Calculated properties

Formula, Case, Functional, Remark, ICOHP_avg(O–Au) for introduced O bound to 3 Au (the highest of them more than 0.6 Å above that O) [eV], O–Au bond order ⟨ICOBI⟩ for added O with 3-fold Au coordination and at least one bonded Au more than 0.6 Å above it
O/Au(111) with 20.6 O atoms nm⁻² adsorbed on the originally clean surface, surface area of 0.87 nm² per cell, r²SCAN+rVV10, "a rebuilt layer, which a real surface needn't reach; from a provisional projection", -2.85, 0.37